When an Ir-on-Si substitution in quartz (silicon(IV) oxide) [P3₂21] is calculated with DD-RSH-CAM, the r_min(Ir–O), charge state q = +2 is 1.75 Å, the Δr(Ir) from the lattice site, q = +2 is 0.05 Å, the r_min(Ir–O), charge state q = +1 is 1.76 Å, the Δr(Ir) from the lattice site, q = +1 is 0.20 Å, the r_min(Ir–O), charge state q = 0 is 1.86 Å and the Δr(Ir) from the lattice site, q = 0 is 0.00 Å.